Simulation summary

DFT (PBEsol) predicts that P on a lattice site in Nb (remark: this method makes the host too soft in shear; this method missed its lab check) has a biaxial strain coefficient of the formation energy, (110) plane, tensile strain positive of 39 meV/% and a strain derivative of the defect formation energy under uniaxial tension along [100] of 24 meV/%.